Simulation summary

Crystal, Symmetry, System, Functional, Remark, Result
Mg3Te2Se, Cc, (33-1) facet, r2SCAN+rVV10, -, γ_surf 0.51 J m⁻²
Mg2NiIr2Si, Cmcm, -, r²SCAN, -, net spin moment 0.00 μB/atom
Rb3MgScHfO6, P-6c2, -, r2SCAN+rVV10, -, volume per atom 14.4 Å³/atom
ZrTa8Ni18, I4/mmm, -, r²SCAN, -, "RMS Fermi velocity vF,rms 4.28 10⁵ m/s; ωp,a 3.87 eV; intraband plasma frequency for b-axis polarisation 3.87 eV; plasma energy along the c direction 3.53 eV"
Cr5B3, I4/mcm, "(211) facet, spin-restricted", r²SCAN, -, γ_surf 3.84 J m⁻²
FrTaTeO6, Imma, -, r2SCANh, -, E_form -2.15 eV/atom
PtSi2, Cmce, -, r²SCAN, -, net spin moment 0.00 μB/atom
KPb4Sn10MoTe16, P4/mmm, -, r2SCAN+rVV10, the magnetic order is undecided, net spin moment 0.09 μB/atom
Ga2Ti4N3, P-3m1, (01-13) facet, r²SCAN, -, γ_surf 1.28 J m⁻²
NaSr2Nb3Ru8Sn5, P4/mmm, -, r2SCAN+rVV10, -, volume per atom 20.5 Å³/atom
EuZr3C2N2, R-3m, (0001) surface, r²SCAN, -, γ_surf 1.78 J m⁻²
Zr3Ir4, R-3, (10-10) facet, r²SCAN, -, γ_surf 1.96 J m⁻²